Computed values

Crystal, Symmetry, System, Functional, Remark, Result, experiment
rhombohedral ordered Sn0.2Ge0.8, R3m, uniaxial strain ε = -1.6% along [0001], PBEsol, -, calculated electronic band gap 0.00 eV, -
cubic ordered SrTe0.25S0.75, Pm-3m, -, DD-PBE0, -, calculated electronic band gap 3.41 eV, -
monoclinic CuIr2Zn, C2/m, -, HSE06, without LO-TO splitting, highest-frequency Γ mode without LO–TO splitting 251 1/cm, -
monoclinic F2LaTe2Y, P2/m, -, LDA, doubtful: it includes the strain energy of another functional's geometry, formation energy -2.66 eV per atom, -
Mg6Ga3Si2Ge, C2, -, PET-OMat-S (machine-learned potential), -, v_t (polycrystal) 2.644 km/s; Debye temperature from elastic constants 325.6 K, -
triclinic Cs2Hg3S8Zr2, P-1, -, MACE-MPA-0+D3(BJ) (machine-learned potential), -, V/N 29.3 Å^3/atom, -
trigonal BiGaO6Se, P312, -, r2SCAN+D3(BJ), -, harmonic average of the effective mass of holes over crystal directions 0.571 m_e, -
zincblende aluminium nitride, -, uniaxial strain ε = -3% along [110], evGW0@r2SCAN, -, calculated electronic band gap 5.02 eV, "unstrained AlN (zinc blende, F-43m): band gap 5.34 eV (indirect)"
tetragonal AuIn4PtSc6, I4/mmm, -, r2SCAN, "doubtful: the k-mesh, or the interpolation on it, may be too coarse", a 4.742 Å; unit-cell edge length c 22.61 Å, -
InS, R-3m, +1.5% shear strain between [11-20] and [0001], SevenNet-0+D3(BJ) (machine-learned potential), -, lowest zone-centre optic mode frequency (negative when imaginary) 36.82 1/cm, -
cubic Ti3W5, Im-3m, -, vdW-DF2, -, density of electronic states g(E) within roughly 0.2 eV on either side of the Fermi level 1.428 states/eV per atom, -
rhombohedral HfI6Rb2, R-3, -, HSE06+D3, -, calculated electronic band gap 3.22 eV, -
monoclinic ordered Ga0.25Al0.75N, C2/m, at 12 GPa, r2SCAN, -, longest Ga bond length in the first coordination shell 2.050 Å; relative change in volume ΔV/V_0 -4.010 %, -
3R-CCl2Lu2, -, at 1.5 GPa, SevenNet-l3i5+D3(BJ) (machine-learned potential), -, V/N 19.5 Å^3/atom, -
PbAl4Sb4S, R3m, -, PBEsol, -, harmonic average of the effective mass of holes over crystal directions 0.233 m_e, -
rhombohedral BeS3TeZn3, R3m, -, HSE12, -, c13 40.45 GPa; c33 137.8 GPa; c44 33.03 GPa; ν_H 0.281; polycrystalline P-wave velocity 5.256 km/s; v_t (polycrystal) 2.902 km/s, -
orthorhombic As5Ga4In2P, Pmm2, -, SevenNet-l3i5+D3(BJ) (machine-learned potential), -, lowest zone-centre optic mode frequency (negative when imaginary) 47.44 1/cm, -
trigonal Ga2LaSi2Y, P-3m1, -, PET-OMat-S (machine-learned potential), -, c44 63.49 GPa; ν_H 0.213; polycrystalline P-wave velocity 4.957 km/s; v_t (polycrystal) 2.993 km/s; Debye temperature from elastic constants 355.0 K, -
tetragonal CaMg2Pt3, P4/mmm, -, HSE06, without LO-TO splitting, highest-frequency Γ mode without LO–TO splitting 322 1/cm, -
monoclinic CrGe4V3Zr4, C2/m, at 10 GPa, r2SCAN, -, density of electronic states g(E) within roughly 0.4 eV on either side of the Fermi level 0.439 states/eV per atom, -
tetragonal MgN4SrTi2, P4mm, -, PBEsol, -, calculated electronic band gap 0.73 eV, -
DyZr2N3, P-3m1, -, HSE06, -, V/N 12.7 Å^3/atom, -
orthorhombic AlK3P2, Ibam, -, vdW-DF-cx, -, calculated minimum direct band gap 1.050 eV, -
tetragonal AlAuSe4Si, I-4, -, PBEsol, -, total (electronic + ionic) dielectric constant 11.8, -